Computed values

At the HSE level, Rb2Pd3PtO6 in R-3m shows a calculated minimum direct band gap of 2.96 eV.
According to GGA-PBEsol, AsIrLa in I4<sub>1</sub>md has a total magnetic moment per atom of 0.00 μ_B/atom.
According to r2SCAN+rVV10, HfZrC2 in P4/mmm (remark: 100% if the elements aren't told apart) has a surface area fraction of the dominant form on the equilibrium crystal shape of 67 %.
According to r2SCAN (on a learned potential's structures, which DFT didn't relax again where its forces were small, with any size correction from that potential's own relaxations), Ga<sub>4</sub>O<sub>8</sub>Ti in C2/m (ion: Cu, by: interstitial, directions: 1) has an interstitial Cu migration barrier along the lowest-energy path of 0.141 eV.
According to r²SCAN, Ta16SnC8As7 in P-6m2 has an enthalpy of formation of -0.61 eV per atom.
According to r²SCAN, CaTi2O4 in Cmcm has a bulk modulus of 195 GPa.
At the optB86b-vdW level, As<sub>2</sub>Sn<sub>2</sub>Te<sub>5</sub> in P-3m1 shows a volumetric mass density of 6.39 g/cm^3 and an energy relative to competing phases of 18 meV per atom.
According to r2SCAN+rVV10, Hg<sub>2</sub>O<sub>4</sub>W in C2/c has an enthalpy of formation of -1.51 eV per atom. Experimentally, Hg2O4W (phase not stated) has a formation enthalpy of -958 kJ/mol (298 K).
According to r²SCAN, Ge2SiO6 in Ibam has a calculated minimum direct band gap of 4.71 eV.
According to r²SCAN, the (110) surface plane of GaRh<sub>2</sub>Ta in I4/mmm has a vacuum work function of 4.32 eV.
According to r2SCAN+U, the (02-3) surface plane of AlCr<sub>7</sub>Nd<sub>8</sub>O<sub>24</sub> in P-1 has a surface formation energy of 1.59 J m⁻².
According to HSE, AgHg2InS4 in Cm has a calculated minimum direct band gap of 0.69 eV and a calculated E<sub>g</sub> (with SOC) of 0.68 eV.
According to r2SCAN+rVV10, La<sub>4</sub>Ni<sub>2</sub>Ru in I-42d has an average volume per atom of 24.7 Å³/atom.
According to DD-RSH-CAM with spin-orbit coupling, Mg<sub>2</sub>O<sub>3</sub>Zn in P-3m1 has a calculated band gap of 6.71 eV.
According to r²SCAN, Fe3Ge2 in R-3m has a total magnetic moment per atom of 0.00 μ_B/atom. As measured, Fe1.5Ge (alloy, Ni2In type, P63/mmc) has a saturation moment per atom of 0.84 μB.
At the HSE level, BaCu<sub>2</sub>S<sub>4</sub>Si in P3<sub>1</sub>21 shows a calculated minimum direct band gap of 3.29 eV, a calculated E<sub>g</sub> (with SOC) of 3.25 eV, a volumetric mass density of 4.12 g/cm^3 and an energy relative to competing phases of -39 meV per atom.
According to HSE, Li24TaNb7O32 in R3m has a calculated band gap of 5.67 eV.
At the r²SCAN level, the (10-10) surface plane of CIn<sub>4</sub>N<sub>3</sub>Zr<sub>8</sub> in P-3m1 shows a surface formation energy of 1.54 J m⁻².
At the r2SCAN+rVV10 level, KLiS in P4/nmm shows a shear modulus of elasticity of 19 GPa and an elastic modulus of 49 GPa.
At the r²SCAN level, the (10-10) surface plane of Cu<sub>2</sub>LiS<sub>2</sub> in P-3m1 shows a vacuum work function of 4.60 eV.
According to r²SCAN, the (110) surface plane of AgCuSnTe<sub>4</sub>Zn in I-4 (remark: may be polar) has a surface formation energy of 0.38 J m⁻².
At the r²SCAN level, HfMgNa<sub>2</sub>O<sub>4</sub> in P2/m shows a shear modulus of elasticity of 76 GPa and an elastic modulus of 185 GPa.
According to r2SCAN+rVV10, the (10-10) surface of Na2Ba2Mg15 in R-3m has a surface formation energy of 0.79 J m⁻².
At the r²SCAN level, ScZr<sub>7</sub> in Immm shows an elongation of the equilibrium morphology of 1.01, a Wulff shape flatness of 1.035, a surface area fraction of the dominant form on the equilibrium crystal shape of 24 %, an area-weighted mean surface energy from the Wulff construction of 1.75 J m⁻², an E<sub>form</sub> (5 nm NP) of 0.325 eV per atom and an ECS sphericity of 0.96.